Simulation summary

Si(110) covered with hydrogen except at the reacting site, band of the Si-H stretch of SiH bonded to Ge and two Si (one mode per cell) at the reacting site after the step GeH3* → GeH* + H2(g) (at two bonded surface atoms (Ge-GeH3 and Ge-H)), lateral cell size 1.3 nm²; rev-vdW-DF2 (remark: not checked against measurements; the product may have lower forms); out-of-plane IR intensity per cell: 3.4 km/mol